{"compound": "ScPd6Sn2", "space_group": "P-62m", "method": "r2SCAN", "elastic constant C33 [GPa]": 149.7, "elastic constant C44 [GPa]": 41.07, "Poisson's ratio (Hill average)": 0.362, "longitudinal speed of sound in a polycrystal [km/s]": 4.394, "transverse speed of sound in a polycrystal [km/s]": 2.042, "elastic Debye temperature [K]": 267.5}
{"compound": "cesium sodium phosphide (Cs2NaP)", "space_group": "P63/mmc, hexagonal", "system": "at the lattice parameters of Rb2NaP", "method": "PBEsol", "elastic constant C33 [GPa]": 37.12, "elastic constant C44 [GPa]": 14.65, "Poisson's ratio (Hill average)": 0.294, "longitudinal speed of sound in a polycrystal [km/s]": 3.125, "transverse speed of sound in a polycrystal [km/s]": 1.688, "elastic Debye temperature [K]": 174.8}
{"compound": "intermetallic Y3Ru2Al", "space_group": "P4/mmm, tetragonal", "system": "at the lattice parameters of Y3Ru2In", "method": "HSE06", "elastic constant C33 [GPa]": 101.0, "elastic constant C44 [GPa]": 45.08, "Poisson's ratio (Hill average)": 0.253, "longitudinal speed of sound in a polycrystal [km/s]": 4.684, "transverse speed of sound in a polycrystal [km/s]": 2.692, "elastic Debye temperature [K]": 318.6}
{"compound": "indium gallium aluminum nitride (InGa2Al3N6)", "space_group": "P3m1, trigonal", "method": "PBEsol", "elastic constant C33 [GPa]": 366.3, "elastic constant C44 [GPa]": 81.11, "Poisson's ratio (Hill average)": 0.274, "Vickers hardness (empirical estimate) [GPa]": 14.72, "longitudinal speed of sound in a polycrystal [km/s]": 7.892, "transverse speed of sound in a polycrystal [km/s]": 4.407}